DFT results

Q: What does r2SCAN give for a two-dimensional structure of Al1 Se1?
A: The unit-cell edge length a is 3.754 Å, the mean nearest-neighbour distance is 2.449 Å, the geometric thickness (center to center of the outermost atoms) is 4.858 Å, the shortest bond length from Se to its first coordination sphere is 2.449 Å and the maximum first-shell bond length around selenium is 2.449 Å.

Task: estimate the HSE06 result for Cs6OS2 [P-3m1] (at 0.5 GPa).
Answer: unit-cell edge length a 7.970 Å, c-axis lattice parameter 5.923 Å, calculated density 4.472 g cm⁻³, mean nearest-neighbour distance 2.979 Å and ⟨d⟩ from the S site to its 12 NNs 3.826 Å

Q: What does r²SCAN+D3(BJ) give for Mo3 S1 Se7 Ti1 [Pm, no. 6]?
A: The unit-cell edge length a is 5.788 Å, the b-axis lattice constant is 3.316 Å, the c-axis lattice parameter is 12.78 Å, the calculated density is 6.231 g cm⁻³, the mean nearest-neighbour distance is 2.499 Å and the cell angle beta (conventional cell) is 90.13 deg.

Experimentally, MgTi2O4 (Fd-3m) has a = 8.474 Å (spinel, powder) and a density of 4.05 g/cm³ (spinel, pycnometry).
Task: estimate the r2SCAN result for MgTi2O4 spinel [Fd-3m, no. 227].
Answer: unit-cell edge length a 8.491 Å, calculated density 3.994 g cm⁻³ and mean nearest-neighbour distance 1.984 Å